According to r2SCAN meta-GGA, Ti2TlC MAX phase has a ΔEf of -0.69 eV atom⁻¹.

At the r2SCAN meta-GGA level, orthorhombic PdPtGa (space group Pnma) shows a ΔEf of -0.64 eV atom⁻¹.